First-principles data

With PBEsol ΔSCF on HSE06 geometries, we obtain for an N atom (bonded to 3 Si at 1.66 to 1.85 Å; 1.7 Å from the defect's centre; 3.6 Å into the amorphous Si3N4 from the interface at the N face (000-1) of Al0.25Ga0.75N) at a Si dangling bond (backed by three N) (charge +1; 4.9 Å into the amorphous Si3N4 from the interface at the N face (000-1) of Al0.25Ga0.75N) in a stack of Al<sub>0.25</sub>Ga<sub>0.75</sub>N with Si<sub>3</sub>N<sub>4</sub> films on its polar faces (remark: atoms' shifts narrowly missed their lab check; one small model of the interface; includes this model's interface dipole) a shift in the nitrogen 1s core-electron binding energy from its mean inside the pristine Al<sub>0.25</sub>Ga<sub>0.75</sub>N of 1.09 eV, an initial-state component of the N 1s binding-energy shift, referenced to the average peak position inside the pristine Al<sub>0.25</sub>Ga<sub>0.75</sub>N of 0.55 eV and a final-state contribution to the N 1s binding-energy shift relative to the mean line inside defect-free Al<sub>0.25</sub>Ga<sub>0.75</sub>N of 0.54 eV.

With HSE06, we obtain for the (H<sub>i</sub> + W<sub>Hf</sub>) complex in ordered Hf<sub>0.5</sub>Zr<sub>0.5</sub>O<sub>2</sub> (Pc, monoclinic) (polar orthorhombic phase, Hf and Zr in alternate (001) planes, charge 0, spin 1/2, about C1 symmetry, nucleus: O with 1 W at 2.12 Å, 2 Zr at 2.16 to 2.30 Å and 1 Hf at 2.26 Å, 2.12 Å from the atom with the most spin) (remark: the sign means little, as η is near 1) a nuclear quadrupole coupling constant of ¹⁷O of -1.91 MHz and an asymmetry parameter of the electric-field-gradient (EFG) tensor of 0.98.

Calculations on the oxidation of the silicon model compound SiH(SiH<sub>3</sub>)(OH)–H at the Si–H bond with HO<sub>2</sub>⁻ in water (stepwise oxidation mechanism, 3 additional explicit waters, etchant concentration 1 mol/L) with DLPNO-CCSD(T)/CBS//B3LYP-D4 plus ωB97M-V/SMD solvation (remark: this method missed its lab check; the change with temperature is unreliable) yield a log10(k<sub>Eyring</sub>/s⁻¹) per bond at 80 °C with 1 mol/L etchant of 5.5.

Calculations on Al(CH<sub>3</sub>CH(CH<sub>2</sub>)CH<sub>3</sub>)3(ads) + CuI(ads) → Al(CH<sub>3</sub>CH(CH<sub>2</sub>)CH<sub>3</sub>)3I(ads) + Cu(ads) on θ-CuAl<sub>2</sub>(101) with mixed Al/Cu termination with RPBE//rev-vdW-DF2 (remark: only an estimate, as no saddle converged) yield an activation energy relative to the separately adsorbed reactants of 0.28 eV.

Calculations on B on N's site in h-BN (P63/mmc) (net spin 1 μB at charge -1 and 0 μB at charge -2) with DD-r²SCAN (remark: one vibration describes it poorly; other motions may carry the capture; such barriers missed their lab check, and real ones can be far lower) yield a Marcus-theory energy barrier to electron capture, initial charge -1 of 0.01 eV.

With ωB97M-V//r²SCAN+rVV10, we obtain for the reaction O-H* + ZnEt2 → O-ZnEt* + C2H6 (first ligand exchange) on m-HfO<sub>2</sub>(-111) carrying 2.3 terminal OH/nm², 2.3 bridging OH/nm² and 2.3 H<sub>2</sub>O/nm² (1.31 nm² slab cell) (remark: r2SCAN+rVV10 missed its lab check on barriers; other bonds change too) a ΔE‡ (from the adsorbed state) of 0.70 eV, a ΔE‡ measured from the infinitely separated reactants of -0.41 eV, a ΔE‡_rev (adsorbed products) of 1.29 eV and an E<sub>a</sub>,overall incl. desorption (largest energy increase from any state to a later one) of 0.70 eV.

Calculations on a shorted metal-ferroelectric-metal structure of Pca2_1 HfO<sub>2</sub>(111) with Ru(0001) as top and bottom electrodes (6 cation planes thick, hcp Ru strained to fit the film, abrupt single-domain model, polarization counted from cubic fluorite, with 1/2 O removed and 1/2 F added for each outermost cation at its top interface, at the top electrode) with TASK on r²SCAN+rVV10 geometries (remark: the same calculation in r2SCAN+rVV10 missed its lab check; includes any change in the interface's bonding) yield a ΔΦ<sub>B</sub> for electrons (P away from electrode − P toward electrode) of -0.38 eV.

Calculations on the reaction N-AlMe(NH2)* + NH3 → N-Al(NH2)2* + CH4 (co-reactant's ligand exchange; following N-H* + AlMe3 → N-AlMe2* + CH4 and then N-AlMe2* + NH3 → N-AlMe(NH2)* + CH4; the grafted Al is bonded to one N and two NH2 of the surface) on β-Si<sub>3</sub>N<sub>4</sub>(0001) with NH<sub>2</sub> at 6.0 × 10¹⁴ cm⁻² and NH at 6.0 × 10¹⁴ cm⁻² (periodic cell with a 1.50 nm² cross section) with transition-state theory on HSE06-D3(BJ)//r²SCAN+rVV10 (remark: r2SCAN+rVV10 missed its lab check on barriers) yield a log10 of the reaction rate per free site (s⁻¹) from the gas phase at 1 Torr and 100 °C of -13.3, a log10 of the reaction rate per free site (s⁻¹) from the gas phase at 1 Torr and 200 °C of -9.9, a log10 of the reaction rate per free site (s⁻¹) from the gas phase at 1 Torr and 300 °C of -7.7, a log10 of the reaction rate per free site (s⁻¹) from the gas phase at 1 Torr and 400 °C of -6.1, a log10 of the rate constant (s⁻¹) for reaction from the adsorbed state at 100 °C of -9.1 and a log10 of the rate constant (s⁻¹) for reaction from the adsorbed state at 200 °C of -4.7.

With LAK ΔSCF on r²SCAN geometries, we obtain for a Zn atom (neighbours O at 1.83, 1.85 and 1.88 Å; nearest metal Zn at 2.79 Å; 2.27 Å from the defect) at an O vacancy (charge +2; the missing O was bonded to 2 In and 2 Zn; nearest metals Zn at 2.3 Å, Zn at 2.4 Å, In at 2.5 Å, In at 2.6 Å and Zn at 2.9 Å) in amorphous In-Zn oxide (In:Zn = 1:3) (remark: not checked against measurements; a learned potential made the glass; without the cell's charged background, about 0.2 eV higher per unit of positive charge) a Zn 2p BE shift vs. mean Zn BE of the defect-free film of 0.76 eV.

Calculations on a shorted Hf<sub>0.5</sub>Zr<sub>0.5</sub>O<sub>2</sub>-based FeCAP (Pca21 phase, (111) orientation) with Ir(111) electrodes (6 cation planes thick, ordered alloy, fcc Ir strained to fit the film, abrupt single-domain model, polarization counted from cubic fluorite, with 1/2 H added for each outermost cation at its top interface) with LDA on r²SCAN+rVV10 geometries (remark: not checked against measurements; such voltages were far off in lab checks, mostly with the wrong sign) yield a built-in bias V<sub>bi</sub> (TE minus BE electron barrier, D = 0) of -0.09 V.

With HISS, we obtain for Re<sub>Al</sub> in aluminum nitride (total magnetic moment 2 μB for q = +2 and 1 μB for q = +1) (remark: such values missed their lab check) an E<sub>em</sub>^vert (e⁻ capture, initial q = +2) of 3.11 eV, a vertical optical transition energy for electron ionization at q = +1 of 4.71 eV, a vertical optical emission energy, defect to valence band, charge +1 before capture of 1.91 eV and a vertical hole photoionization energy of the defect in charge state +2 of 3.51 eV.

Calculations on an O atom (bonded to 1 In, 1 Ga and 1 Zn; 2.62 Å from the defect) at interstitial H (charge +1; as a hydroxyl; nearest metals In at 2.3 Å, In at 2.5 Å, In at 2.6 Å, Zn at 2.7 Å and In at 2.8 Å) in non-crystalline In–Ga–Zn oxide with [In]:[Ga]:[Zn] = 3:2:1 with r2SCAN (remark: such values missed their lab check; a learned potential made the glass) yield a ¹⁷O NMR quadrupolar coupling parameter C_Q of 5.02 MHz and an EFG tensor asymmetry of 0.55.